RuCuAl4, (100) thin film, about 12 Å thick, with In for the outermost Al | DFT-r2SCAN | work function Φ 4.08 eV
VIr8(110) surface (I4/mmm, no. 139), 11.4 Å film | DFT-HSE06 | work function Φ 5.32 eV
In2Sn7(10-10) surface (P-31m, no. 162), 14.8 Å film | DFT-HSE06 | work function Φ 4.02 eV
PdAl3(100) surface (Pnma, no. 62), 13.4 Å film | DFT-PBEsol | work function Φ 4.20 eV
MnAuAg(110) surface (I4mm, no. 107), 7.1 Å film | DFT-PBEsol | work function Φ 4.61 eV
MoNi8 (I4/mmm), (100) surface, 14.9 Å film | HISS (remark: doubtful: the cells may be in different spin or electronic states, so their differences needn't come from the stated change) | work function Φ 4.79 eV
Ru2Co(0001) surface (P-3m1, no. 164), 12.6 Å film | optB88-vdW | work function Φ 5.21 eV
AuAg3In(11-20) surface (R3m, no. 160), 10.4 Å film | DFT-PBEsol | work function Φ 4.26 eV